Simulation summary

Crystal; Theory; Remark; μ_spin, net, at charge +2 [μB]; As–S bond length to the nearest neighbor (q = +2) [Å]; Q_B(As) at q = +2 [e]; μ_spin, net, at charge +1 [μB]; As–S bond length to the nearest neighbor (q = +1) [Å]; Q_B(As) at q = +1 [e]
S-site As in free-standing 1T-HfS2 single layer; DFT-HSE06; such sites, shapes and spins missed their lab check; 1; 2.30; -0.03; 0.0; 2.32; -0.53